Formula & System & Method & Remark & log10 θ_mol,eq (fractional, non-reactive) at 250 °C \\
\hline
amorphous HfO2 surface with an OH density of 6.7 nm⁻² & HfCl4 adsorbed on a full inhibitor layer of butyl(dimethylamino)dimethylsilane (bound by SiMe2(nBu)(NMe2) + H* → SiC6H15* + C2H7N; 2.5 per nm²), 10 Pa gas pressure, 1.19 nm² cell & transition-state theory on r2SCAN+rVV10 & not checked against measurements; one patch of a glass that a learned potential made; with estimated vibrations & -8.9 \\